First-principles data

zinc-blende AlP, O incorporated on the P sublattice, q = +1, O relaxed off-site, no electron–phonon scattering, defect density 1e20 cm⁻³, T = 300 K, relaxation time approximation; HSE06 (partly with r2SCAN force constants) + T-matrix and Boltzmann transport (remark: the same calculation in r2SCAN missed its lab check on dopants that give free carriers; the defect's scattering is probably a little low); cut-off frequency below which phonon modes account for 50% of the lattice heat conduction: 2.2 THz; phonon MFP at 50% thermal conductivity accumulation: 300 nm
adsorbate-free Ru(0001) surface, ordered monolayer of the phosphonic acid C12H11O3P (R-PO(OH)2 → RPO3H* + ½ H2, R = biphenyl-4-yl), Γ = 3.17 molecules nm⁻², 1/cell; r2SCAN+rVV10 on rev-vdW-DF2 geometries (remark: not checked against measurements); reaction energy per molecule relative to the uncoated surface and gas-phase molecules (negative = favorable): -2.81 eV; substrate work function before coating: 5.17 eV
hydroxylated monoclinic HfO2(-111), with 2.3 terminal OH and 2.3 bridging OH per nm², band of the symmetric C-H stretch of CH3 bonded to O (3 modes per cell) at the reacting site after the step O-H* + Hf(OMe)4 → O-Hf(OMe)3* + MeOH, 1.3 nm² cell; r2SCAN+rVV10 (remark: such values missed their lab check in r2SCAN+rVV10; the product may have lower forms); min. harmonic freq. in the band: 2971 cm⁻¹; highest harmonic frequency in the band: 2995 cm⁻¹; harmonic frequency (E ⊥ surface): 2978 cm⁻¹
a-SiOCN containing 11 at.% H (Si₄₀O₄₀N₁₈C₁₀H₁₄ cell), reaction Si-O + H2 → Si-H + H-O of one molecule with one Si-O bond, minimum encountered when sampling such bonds; r2SCAN+rVV10 (remark: this method missed its lab check on reaction energies; the glass is a bond-switching model); ΔE_r with respect to the isolated gas molecule and the empty glass host (exothermic if < 0): 0.03 eV
gas-phase reaction SH2 → SH + H; ωB97M-V//PBE0-D3(BJ) (remark: not checked against measurements); bond dissociation enthalpy (BDE) at 298 K: 381.2 kJ/mol; Gibbs free energy of reaction at 298 K and 1 bar: 350 kJ/mol; Gibbs free energy of reaction at 500 K and 1 bar: 328 kJ/mol; Gibbs free energy of reaction at 700 K and 1 bar: 305 kJ/mol
fcc Ir(111) / 1 atomic plane of rock-salt TiN(001) / fcc Ir(111) junction, bottom-up layer order, 16:11:16 surface meshes in the common cell, largest strain 2.4%, in-plane misorientation of close-packed rows 4° between layers 1 and 2 and 4° between layers 2 and 3, crystal axes of the two leads aligned; r2SCAN + Landauer transport (remark: this method missed its lab check on sharp joins of pure metals; an idealized interface); resistance-area product: 1.36 fΩ m²; mean electron reflectance: 72.2 %; specific Landauer conductance (per unit area): 0.5298 ×10¹⁵ S/m²
reaction Al(acac)(CH3)2* → Al(acac)(CH3)* + CH3* on Mo(111), acac: acetylacetonate; rev-vdW-DF2; Al-C bond length in the transition state (breaking bond): 3.58 Å; TS imaginary mode frequency with a frozen slab (absolute value): 112 cm⁻¹; Bader charge on the adsorbate in the transition state (net): -0.83 e; ZPE correction to E_a,fwd: -0.01 eV
SiO₂ on the {0001} faces of 4H-SiC, mean line of the regular O atoms inside the amorphous SiO2 in a stack; PBEsol on HSE06 geometries (remark: one small model of the interface); spread (standard deviation) of initial-state 1s core-level shifts among oxygen atoms: 0.14 eV
α-quartz SiO₂, Na incorporated on the Si sublattice; DFT-HSE06 (remark: a further charge may be stable); highest thermodynamically stable charge state: 3 e; lower limit of the stable charge states: -3 e
isolated Nb⁰–La⁰ atom pair, lowest state found, referenced to the free atoms; scalar-relativistic ωB97M-V (remark: not checked against measurements); interatomic potential at 1.4 Å: 44.30 eV; interatomic potential at 1.5 Å: 26.74 eV; interatomic potential at 1.6 Å: 15.26 eV; interatomic potential at 1.8 Å: 3.033 eV; interatomic potential at 2 Å: -1.480 eV; interatomic potential at 2.2 Å: -2.622 eV
tetragonal zirconium silicide Zr₂Si in I4/mcm, paired Zr and Si vacancies; r2SCAN + transition-state theory with r2SCAN vibrations (remark: this method missed its lab check on diffusion in compounds; its lowest form is 2 × Si vacancy plus Si on Zr's site; a lower path may exist; uses lower magnetic states in which it wasn't relaxed); log10 of the defect diffusivity in the basal plane in cm²/s at 300 °C: -16.6
Ba-doped rutile TiO₂ with 1 Ba replacing Ti and 1 O vacancy per 12 formula units, space group P1, fully optimized lattice, most stable atomic arrangement found; r2SCAN+rVV10 (remark: not checked against measurements; the rutile cell is probably only metastable; the rutile cell is partly reconstructed; the rutile cell can't hold a distortion that may lower it); effective coordination number (ECoN) of Ti: 5.1; maximum atomic displacement of Ti relative to its ideal position: 0.54 Å; maximum atomic displacement of O relative to its ideal position: 0.28 Å
amorphous InGaZnO₄ generated with a cooling rate of 270 K/ps, O atom (bonded to 2 Ga and 1 Zn; 3.09 Å from the defect) at an O vacancy holding one H (charge +1; as H on metal; the missing O was bonded to 2 In, 1 Ga and 1 Zn; nearest metals Ga at 1.8 Å, Zn at 2.2 Å, In at 2.6 Å, In at 2.8 Å and Ga at 3.3 Å); DFT-r2SCAN (remark: such values missed their lab check; a learned potential made the glass); ¹⁷O QCC (C_Q): 5.20 MHz; EFG asymmetry parameter η: 0.45
orthorhombic ZrIr intermetallic in Cmcm, axes a < c < b; r2SCAN + Boltzmann transport with electron-phonon scattering (remark: this method missed its lab check on Hall coefficients for a constant mean free path; so anisotropic that a polycrystal's value can lie far from the mean); weak-field ordinary Hall coefficient at 295 K with the magnetic field along the a axis: 14.5 ×10⁻¹⁰ m³/C; ordinary low-field Hall coefficient R_H for B ∥ b at 295 K (negative for electrons): -1.51 ×10⁻¹⁰ m³/C; ordinary weak-field Hall coefficient at 295 K with the field along the c axis (negative for electron-like carriers): 2.90 ×10⁻¹⁰ m³/C; ordinary Hall effect (OHE) coefficient averaged over orientations at 295 K (weak field, negative for electrons): 5.30 ×10⁻¹⁰ m³/C; phonon-limited μ_H at 295 K (from directional averages): 40 cm2/V·s
isolated Rh atom on free-standing monolayer 1H-MoS₂ stretched biaxially by 6%, with two closest-spaced S vacancies on opposite faces, at the saddle point for penetration through the sheet; r2SCAN+rVV10; distance from the sheet's mid-plane: 0.00 Å; atoms-in-molecules (AIM) charge on Rh: -0.63 e; Hirshfeld moment on Rh: 0.10 μ_B; spin moment of the whole cell (N↑ − N↓): 3 μ_B; shortest Rh–Mo interatomic distance: 2.36 Å; deformation energy, E_def, of the 2D sheet: 0.61 eV
isolated Ba⁰–Ba⁰ atom pair, lowest state found, referenced to the free atoms; scalar-relativistic LDA (remark: not checked against measurements); interatomic potential at 0.8 Å: 799.3 eV; interatomic potential at 0.9 Å: 515.4 eV; interatomic potential at 1 Å: 344.5 eV; interatomic potential at 1.1 Å: 239.7 eV; interatomic potential at 1.2 Å: 171.1 eV; interatomic potential at 1.3 Å: 124.0 eV
(0001) surface of β-Si₃N₄ covered by 6.0 NH₂ and 6.0 NH per nm², reaction N-H* + Mo(NtBu)2(NMe2)2 → N-Mo(NtBu)2(NMe2)* + HNMe2 (first ligand exchange), surface cell area 1.50 nm²; r2SCAN+rVV10; net charge of the reacting H atom from Bader analysis of the transition state: 0.48 e; net charge of the reacting Mo atom from Bader analysis of the transition state: 2.28 e
the aqueous oxidation of the Si-Si bond of Si(OH)-Si across the dimer of a nine-atom cage cut from Si(100) and capped with H (a cluster model of silicon) by H2O2, 3 further explicit waters, etchant at 1 mol/L, multistep oxidation; r2SCAN-D4/SMD//B3LYP-D4 (remark: this method missed its lab check; in ωB97M-V/SMD it lies below a neighboring minimum, so is no barrier from that side); Gibbs free energy of the first transition state (Si-O bond formation and H transfer) relative to the separated reactants at 25 °C: 58.8 kJ/mol
diamond cubic Si in Fd-3m, B on Si's site next to interstitial Mn, charge 0, spin 2, about Cs symmetry, nucleus: Si with 1 B at 2.08 Å and 3 Si at 2.39 Å, 4.32 Å from the atom with the most spin; DFT-HSE06; net spin within the atom's Voronoi cell: 0.006 electrons; spin-up minus spin-down s occupation in the atom's PAW sphere: 0.004 electrons; l = 1 component of the spin population in the atom's PAW sphere: 0.001 electrons; d contribution to the site's PAW-sphere spin magnetisation: 0.001 electrons
interstitial C at the coincidence interface of Al3Sc(111) with two sheets of graphene, one solute per 0.87 nm² of interface, 3:16 surface-cell match, rotation angle 30°, graphene under 1.8% and 1.8% in-plane strain; RPBE+D4 (remark: the same calculation in r2SCAN missed its lab check; an idealized interface, with no sites tried inside the graphene); Rice-Wang change in work of separation per solute atom, solute on the Al₃Sc fracture surface (negative if embrittling): 0.03 eV
the gas-phase ion-pair formation e⁻ + Ru(acac)(CO) → Ru(acac)⁻ + CO⁺ + e⁻, acac: acetylacetonato; B2GP-PLYP-D3(BJ)//ωB97X-D3(BJ) (remark: not checked against measurements); thermochemical onset at 0 K: 16.02 eV
wurtzite Al₀.₆₇Sc₀.₃₃N alloyed with Lu at 4.17% of the cation sites, fully relaxed, single Al₃₀Sc₁₆Lu₂N₄₈ SQS; r2SCAN+rVV10 (remark: this method missed its lab check); ε_∞ perpendicular to c: 5.07; ε_zz^∞ (z ∥ c): 5.31
the reaction SiH4* + Br* → SiH3* + HBr* on Si-terminated ZrSi2(021) (axes c < a < b); rev-vdW-DF2 (remark: this method missed its lab check; a lower path, on which other bonds change too, may exist); activation barrier from reactants adsorbed at infinite separation: 1.82 eV
cassiterite (SnO₂), Bi incorporated on the Sn sublattice, atoms exchanged with reservoirs of the pure elements; rev-vdW-DF2 with HSE06 band edges (remark: not checked against measurements); energy of defect formation with the Fermi level at the gap centre: 2.20 eV; defect charge state q (E_F at midgap): 1 e